Computed values

HISS+SOC predicts that a (110)-oriented film of MgYAuCu (approx. thickness 7 Å, Ag instead of the outermost Au) has a work function of 3.37 eV. DFT-PBEsol predicts that a (110)-oriented film of Fe4IrAl5 (approx. thickness 8 Å, Zn instead of the outermost Al) has a work function of 4.66 eV. DFT-HSE06 gives the (100) surface of SnTe5 (P2/m) (21.9 Å film) a work function of 5.41 eV. DFT (LDA) predicts that the (1 0 1) surface plane of WGe2 (tungsten digermanide) (I4/mmm, No. 139) (film thickness 6.1 Å) has a work function of 4.93 eV. BEEF-vdW gives the Sc3RuRh2Ga3 (10-10) surface (P-62m, No. 189) (film thickness 18.9 Å) a work function of 4.03 eV. DFT-HSE06 gives the Ca2PtAu (0 1 0) surface (Amm2, No. 38) (film thickness 7.8 Å) a work function of 3.02 eV. DFT-HSE06 gives the Fe3Pt2Pd (1 1 0) surface (P4/mmm, No. 123) (film thickness 7.6 Å) (remark: doubtful) a work function of 4.66 eV. DFT-r2SCAN gives the RhPd5 (0 1 0) surface (Cmmm, No. 65) (film thickness 11.6 Å) a work function of 5.02 eV. DFT-r2SCAN predicts that the (11-20) surface of Au4In3Sb3 (P3m1) (4.6 Å film) has a work function of 4.39 eV. DFT-PBEsol gives the (11-20) surface of CoAg3Cu2 (P3m1) (5.4 Å film) a work function of 4.35 eV. DFT-r2SCAN gives the Ti4RuPd (1 1 0) surface (P4/mmm, No. 123) (film thickness 4.3 Å) a work function of 4.26 eV. DFT-r2SCAN gives the (001) surface of Fe2Co3Pt4 (C2/m) (22.5 Å film) a work function of 4.35 eV. SOGGA predicts that the Sr4ZnIn3 (1 1 0) surface (P4/mmm, No. 123) (film thickness 13.9 Å) has a work function of 2.96 eV. DFT-HSE06 predicts that the NbW3Mo6 (0 1 0) surface (P2_1/m, No. 11) (film thickness 8.9 Å) has a work function of 4.68 eV. DFT-PBEsol gives the CaNiO3 (11-20) surface (R-3c, No. 167) (film thickness 10.6 Å) a work function of 6.12 eV. r²SCAN+rVV10+SOC predicts that an isolated sheet of ordered ZrS0.5Se0.5Te (Pm, No. 6) (2 monolayers) has a work function of 4.95 eV. DFT-PBEsol predicts that a phosphorus-on-selenium substitution (P_Se) (site 3 of 3) in a sheet of ordered ZrS0.5Se1.5 (1-in-18 replacement) (remark: doubtful) has a work function of 5.95 eV. DFT-PBEsol gives a (110)-oriented film of Ta3In (approx. thickness 7 Å, Cd instead of the outermost In) a work function of 4.77 eV. DFT-PBEsol predicts that the (110) surface of ScPt2In (P4/mmm) (21.9 Å film) has a work function of 4.30 eV. r²SCAN+SOC gives the TaSiC2 (0 1 0) surface (Cm, No. 8) (film thickness 6.5 Å) a work function of 4.05 eV. DFT-PBEsol predicts that the Sr3InAlSi2 (0 1 0) surface (Imm2, No. 44) (film thickness 9.5 Å) has a work function of 3.15 eV. DFT-HSE06 gives the (110) surface of Au2Ag7Ga2 (C2/m) (9.3 Å film) a work function of 4.39 eV. DFT-PBEsol predicts that the (001) surface of TiPd8 (I4/mmm) (3.9 Å film) has a work function of 5.03 eV. optB88-vdW gives an isolated sheet of PdNb2S6 (C2/m, No. 12) (1 monolayer) a work function of 5.90 eV.